Simulation summary

| formula | system | theory | length of the newly formed Sb-Si bond in the product [Å] | length of the newly formed H-Si bond in the product [Å] |
|---|---|---|---|---|
| clean Si(001)-(2×1) surface | reaction SbH3(g) → SbH2* + H* (dissociative adsorption) at the two atoms of one dimer (bare Si and bare Si), A = 2.36 nm² per surface cell | r²SCAN+rVV10 | 2.59 | 1.49 |